DFT results

crystal; space group; functional; result
rhombohedral cesium cadmium indium bromide Cs₃CdIn₃Br₈; R-3m, rhombohedral; r2SCAN+rVV10; "mean Bader basin volume V_Bader of Cs 39.2 Å^3; mean Bader basin volume V_Bader of Cd 17.5 Å^3; mean Bader basin volume V_Bader of In 33.3 Å^3; mean Bader basin volume V_Bader of Br 40.8 Å^3"
orthorhombic strontium calcium germanide SrCa₂Ge₄; Immm, orthorhombic; r2SCAN meta-GGA; "mean Bader basin volume V_Bader of Sr 20.0 Å^3; mean Bader basin volume V_Bader of Ca 15.2 Å^3; mean Bader basin volume V_Bader of Ge 31.1 Å^3"
FrKMnCl4; P21/m; r2SCAN+U+rVV10; "mean Bader basin volume V_Bader of Fr 42.8 Å^3; mean Bader basin volume V_Bader of K 21.5 Å^3; mean Bader basin volume V_Bader of Mn 13.4 Å^3; mean Bader basin volume V_Bader of Cl 34.8 Å^3"
tetragonal RbGeBr₂Cl; P4/mmm, tetragonal; r2SCAN+rVV10; "mean Bader basin volume V_Bader of Rb 30.8 Å^3; mean Bader basin volume V_Bader of Ge 16.0 Å^3; mean Bader basin volume V_Bader of Br 37.6 Å^3; mean Bader basin volume V_Bader of Cl 32.4 Å^3"
hexagonal Pd₆Sb₂Se; P-62m, hexagonal; r2SCAN meta-GGA; "mean Bader basin volume V_Bader of Pd 16.7 Å^3; mean Bader basin volume V_Bader of Sb 17.8 Å^3; mean Bader basin volume V_Bader of Se 17.1 Å^3"
tetragonal ordered Sr₀.₅Ca₂.₅Zn₂; P4/mmm, tetragonal; r2SCAN meta-GGA; "mean Bader basin volume V_Bader of Sr 35.2 Å^3; mean Bader basin volume V_Bader of Ca 17.8 Å^3; mean Bader basin volume V_Bader of Zn 37.4 Å^3"
orthorhombic Ca₅Ga₂ intermetallic; Ibam, orthorhombic; r2SCAN meta-GGA; "mean Bader basin volume V_Bader of Ca 18.3 Å^3; mean Bader basin volume V_Bader of Ga 59.8 Å^3"
Sr2ZnO3; C2/c; r2SCAN meta-GGA; "mean Bader basin volume V_Bader of Sr 16.8 Å^3; mean Bader basin volume V_Bader of Zn 10.6 Å^3; mean Bader basin volume V_Bader of O 15.4 Å^3"
monoclinic C₁₃H₁₅NOS₂; P2₁, monoclinic; r2SCAN+rVV10; "mean Bader basin volume V_Bader of C 9.4 Å^3; mean Bader basin volume V_Bader of H 6.4 Å^3; mean Bader basin volume V_Bader of O 17.4 Å^3; mean Bader basin volume V_Bader of N 11.0 Å^3; mean Bader basin volume V_Bader of S 27.5 Å^3"
trigonal ordered CdSe₀.₅S₀.₅; P3m1, trigonal; r2SCAN+rVV10; "mean Bader basin volume V_Bader of Cd 21.3 Å^3; mean Bader basin volume V_Bader of Se 33.7 Å^3; mean Bader basin volume V_Bader of S 30.5 Å^3"
orthorhombic Y₆Ru₅Ag intermetallic; Immm, orthorhombic; r2SCAN meta-GGA; "mean Bader basin volume V_Bader of Y 14.7 Å^3; mean Bader basin volume V_Bader of Ru 25.8 Å^3; mean Bader basin volume V_Bader of Ag 24.4 Å^3"
tetragonal Zr₃Mn intermetallic; P4/mmm, tetragonal; r2SCAN meta-GGA; "mean Bader basin volume V_Bader of Zr 21.4 Å^3; mean Bader basin volume V_Bader of Mn 20.8 Å^3"
hexagonal SrAu₆In₄ intermetallic; P-6, hexagonal; r2SCAN meta-GGA; "mean Bader basin volume V_Bader of Sr 19.9 Å^3; mean Bader basin volume V_Bader of Au 24.3 Å^3; mean Bader basin volume V_Bader of In 19.3 Å^3"
orthorhombic cesium copper hafnium sulfide CsCuHfS₃; Cmcm, orthorhombic; r2SCAN meta-GGA; "mean Bader basin volume V_Bader of Cs 34.9 Å^3; mean Bader basin volume V_Bader of Cu 12.6 Å^3; mean Bader basin volume V_Bader of Hf 12.3 Å^3; mean Bader basin volume V_Bader of S 27.7 Å^3"
monoclinic cesium barium vanadium telluride CsBaVTe₄; P2₁/m, monoclinic; r2SCAN+rVV10; "mean Bader basin volume V_Bader of Cs 39.3 Å^3; mean Bader basin volume V_Bader of Ba 28.9 Å^3; mean Bader basin volume V_Bader of V 12.5 Å^3; mean Bader basin volume V_Bader of Te 48.0 Å^3"
triclinic C₂₆H₄₆O₄; P-1, triclinic; r2SCAN+rVV10; "mean Bader basin volume V_Bader of C 8.4 Å^3; mean Bader basin volume V_Bader of H 6.7 Å^3; mean Bader basin volume V_Bader of O 13.8 Å^3"
tetragonal magnesium hafnium zirconium nitride MgHf₂ZrN; P4/mmm, tetragonal; r2SCAN meta-GGA; "mean Bader basin volume V_Bader of Mg 6.3 Å^3; mean Bader basin volume V_Bader of Hf 24.3 Å^3; mean Bader basin volume V_Bader of Zr 21.5 Å^3; mean Bader basin volume V_Bader of N 13.4 Å^3"
monoclinic potassium palladium uranium telluride K₂Pd₂UTe₄; C2/m, monoclinic; r2SCAN+rVV10; "mean Bader basin volume V_Bader of K 21.8 Å^3; mean Bader basin volume V_Bader of Pd 21.2 Å^3; mean Bader basin volume V_Bader of U 21.8 Å^3; mean Bader basin volume V_Bader of Te 39.7 Å^3"
BaCuIn4; Cmcm; r2SCAN meta-GGA; "mean Bader basin volume V_Bader of Ba 26.9 Å^3; mean Bader basin volume V_Bader of Cu 18.0 Å^3; mean Bader basin volume V_Bader of In 27.3 Å^3"
monoclinic calcium platinum plutonium oxide Ca₂PtPuO₆; C2/m, monoclinic; r2SCAN+U; "mean Bader basin volume V_Bader of Ca 12.3 Å^3; mean Bader basin volume V_Bader of Pt 20.5 Å^3; mean Bader basin volume V_Bader of Pu 14.3 Å^3; mean Bader basin volume V_Bader of O 13.6 Å^3"
rhombohedral KRaY(BO₃)₂; R3m, rhombohedral; r2SCAN meta-GGA; "mean Bader basin volume V_Bader of K 18.1 Å^3; mean Bader basin volume V_Bader of Ra 26.7 Å^3; mean Bader basin volume V_Bader of Y 12.3 Å^3; mean Bader basin volume V_Bader of B 1.6 Å^3; mean Bader basin volume V_Bader of O 16.0 Å^3"
monoclinic Zn₃Ni₄Sb₂O₁₂; C2/c, monoclinic; r2SCAN+U; "mean Bader basin volume V_Bader of Zn 11.0 Å^3; mean Bader basin volume V_Bader of Ni 8.8 Å^3; mean Bader basin volume V_Bader of Sb 8.9 Å^3; mean Bader basin volume V_Bader of O 12.2 Å^3"
orthorhombic BiNpCl₂F₆; Pmmn, orthorhombic; r2SCAN+rVV10; "mean Bader basin volume V_Bader of Bi 20.6 Å^3; mean Bader basin volume V_Bader of Np 15.1 Å^3; mean Bader basin volume V_Bader of Cl 30.6 Å^3; mean Bader basin volume V_Bader of F 15.2 Å^3"
orthorhombic Ba₂CuTeS₅; Cmc2₁, orthorhombic; r2SCAN+rVV10; "mean Bader basin volume V_Bader of Ba 25.3 Å^3; mean Bader basin volume V_Bader of Cu 14.9 Å^3; mean Bader basin volume V_Bader of Te 21.3 Å^3; mean Bader basin volume V_Bader of S 28.0 Å^3"
tetragonal BaLaMg₂Ru intermetallic; P4/mmm, tetragonal; r2SCAN meta-GGA; "mean Bader basin volume V_Bader of Ba 34.2 Å^3; mean Bader basin volume V_Bader of La 29.0 Å^3; mean Bader basin volume V_Bader of Mg 16.5 Å^3; mean Bader basin volume V_Bader of Ru 54.4 Å^3"
orthorhombic HfMoCr intermetallic; Imma, orthorhombic; r2SCAN meta-GGA; "mean Bader basin volume V_Bader of Hf 15.0 Å^3; mean Bader basin volume V_Bader of Mo 20.3 Å^3; mean Bader basin volume V_Bader of Cr 14.7 Å^3"
Lu5Pb3; P63/mcm; r2SCAN meta-GGA; "mean Bader basin volume V_Bader of Lu 19.7 Å^3; mean Bader basin volume V_Bader of Pb 39.2 Å^3"
tetragonal ScMn₂Pd₉ intermetallic; P4/mmm, tetragonal; r2SCAN meta-GGA; "mean Bader basin volume V_Bader of Sc 9.8 Å^3; mean Bader basin volume V_Bader of Mn 10.9 Å^3; mean Bader basin volume V_Bader of Pd 16.7 Å^3"
tetragonal HfRh₅Zn₄ intermetallic; P4/mmm, tetragonal; r2SCAN meta-GGA; "mean Bader basin volume V_Bader of Hf 11.9 Å^3; mean Bader basin volume V_Bader of Rh 17.1 Å^3; mean Bader basin volume V_Bader of Zn 10.9 Å^3"
cubic rubidium indium gallium bromide Rb₂InGaBr₆; Fm-3m, cubic; r2SCAN+rVV10; "mean Bader basin volume V_Bader of Rb 32.6 Å^3; mean Bader basin volume V_Bader of In 15.3 Å^3; mean Bader basin volume V_Bader of Ga 18.8 Å^3; mean Bader basin volume V_Bader of Br 40.0 Å^3"
monoclinic BaPt(AsO₄)₂; C2/m, monoclinic; r2SCAN meta-GGA; "mean Bader basin volume V_Bader of Ba 25.4 Å^3; mean Bader basin volume V_Bader of Pt 12.1 Å^3; mean Bader basin volume V_Bader of As 8.1 Å^3; mean Bader basin volume V_Bader of O 14.8 Å^3"
monoclinic yttrium iron carbide YFeC₂; Cc, monoclinic; r2SCAN meta-GGA; "mean Bader basin volume V_Bader of Y 13.7 Å^3; mean Bader basin volume V_Bader of Fe 12.8 Å^3; mean Bader basin volume V_Bader of C 11.4 Å^3"